{"formula": "MnNi6Ga", "sg": "P4/mmm", "case": "-0.8% uniaxial strain along [001]", "xc": "WC", "net magnetization [μ_B/atom]": 0.6}
{"formula": "osmium tetrachloride (OsCl4)", "sg": "Cmmm, #65", "case": "+2% biaxial strain in the (001) plane", "xc": "rev-vdW-DF2", "net magnetization [μ_B/atom]": 0.0}
{"formula": "AgCo4MnSe8", "sg": "F-43m", "xc": "DFT-PBEsol", "net magnetization [μ_B/atom]": 0.3}
{"formula": "BaOsF6", "sg": "R-3m", "case": "at 2.5 GPa", "xc": "DFT-HSE06", "net magnetization [μ_B/atom]": 0.2}
{"formula": "Sr8Ir4CoPt3", "sg": "R3m, #160", "xc": "rVV10", "net magnetization [μ_B/atom]": 0.1}
{"formula": "MnFe4Al3", "sg": "P4/mmm, #123", "case": "+2% uniaxial strain along [001]", "xc": "DFT-r2SCAN", "remark": "doubtful: it relaxed to a cell whose proportions differ from the given one's by over 8%", "net magnetization [μ_B/atom]": 1.6}
{"formula": "FeCoNi6B4", "sg": "Amm2, #38", "case": "at 12 GPa", "xc": "optB88-vdW", "net magnetization [μ_B/atom]": 0.2}
{"formula": "CrGeAl2", "sg": "I4/mmm, #139", "case": "at 5 GPa", "xc": "DFT-r2SCAN", "net magnetization [μ_B/atom]": 0.0}
{"formula": "CuAl2-type iron digermanide", "case": "+4.5% shear strain between [110] and [001]", "xc": "DFT-r2SCAN", "net magnetization [μ_B/atom]": 0.6}
{"formula": "Co3Cu2", "sg": "R-3m, #166", "xc": "HISS", "net magnetization [μ_B/atom]": 1.1}
{"formula": "VCrO2", "sg": "R-3m, #166", "case": "spins parallel", "xc": "DFT-HSE06", "net magnetization [μ_B/atom]": 0.4}
{"formula": "CeSn", "sg": "Pm-3m, #221", "xc": "PBEsol+SOC", "net magnetization [μ_B/atom]": 0.6}
{"formula": "MnCo7", "sg": "Fm-3m, #225", "case": "-1% biaxial strain in the (110) plane", "xc": "DFT-r2SCAN", "net magnetization [μ_B/atom]": 1.9}
{"formula": "Ti2ZrMoS8", "sg": "P2/m, #10", "xc": "DFT (LDA)", "net magnetization [μ_B/atom]": 0.0}
{"formula": "Pd3Co2In2", "sg": "C2/m, #12", "case": "-3% biaxial strain in the (100) plane", "xc": "DFT-PBEsol", "net magnetization [μ_B/atom]": 0.4}
{"formula": "UCoP2", "sg": "P4/nmm, #129", "case": "+3% uniaxial strain along [001], other dimensions held", "xc": "DFT (LDA)", "net magnetization [μ_B/atom]": 0.3}
{"formula": "Na2MnI6", "sg": "Fm-3m, #225", "xc": "MS1", "net magnetization [μ_B/atom]": 0.3}
{"formula": "molybdenum diselenide (MoSe2)", "sg": "R-3m, #166", "case": "on the lattice of SnSe2", "xc": "rev-vdW-DF2", "net magnetization [μ_B/atom]": 0.1}
{"formula": "Mn2CoPt2Pd3", "sg": "Amm2, #38", "case": "at 5 GPa", "xc": "DFT-PBEsol", "net magnetization [μ_B/atom]": 1.3}
{"formula": "oxygen (O)", "sg": "P42/mnm, #136", "case": "at 6 GPa", "xc": "DFT (LDA)", "net magnetization [μ_B/atom]": 0.9}
{"formula": "CsFeI2Br", "sg": "C2/m, #12", "case": "spins parallel", "xc": "DFT-PBEsol", "net magnetization [μ_B/atom]": 0.8}
{"formula": "HfTiRhAg3", "sg": "P4mm, #99", "xc": "DFT-PBEsol", "net magnetization [μ_B/atom]": 0.1}
{"formula": "La4MoSbSe2", "sg": "P2/m", "xc": "DFT-HSE06", "net magnetization [μ_B/atom]": 0.1}
{"formula": "FeIr4Si2", "sg": "R-3m, #166", "xc": "DFT (LDA)", "net magnetization [μ_B/atom]": 0.5}
{"formula": "NiO", "sg": "Fm-3m", "case": "+0.8% biaxial strain in the (001) plane", "xc": "DFT-PBEsol", "remark": "not the ground state", "net magnetization [μ_B/atom]": 0.6}
{"formula": "Ni3Cu2", "sg": "R-3m, #166", "xc": "DFT-PBEsol", "net magnetization [μ_B/atom]": 0.3}
{"formula": "CrCo2", "sg": "Cm", "xc": "DFT-PBEsol", "net magnetization [μ_B/atom]": 0.1}
{"formula": "BaFeS2O8", "sg": "P-3m1, #164", "case": "+1.5% uniaxial strain along [0001]", "xc": "r2SCAN0", "net magnetization [μ_B/atom]": 0.3}
{"formula": "VPtSSe3", "sg": "P3m1", "xc": "rVV10", "net magnetization [μ_B/atom]": 0.2}
{"formula": "Fe6CN2", "sg": "P-31m, #162", "xc": "rSCAN", "net magnetization [μ_B/atom]": 1.4}
{"formula": "MnFe8Pd2Ni", "sg": "Pmm2, #25", "xc": "DFT-HSE06", "remark": "doubtful: the cell isn't fully relaxed", "net magnetization [μ_B/atom]": 2.5}
{"formula": "NbNi2Fe", "sg": "P4/mmm, #123", "xc": "DFT-r2SCAN", "net magnetization [μ_B/atom]": 0.5}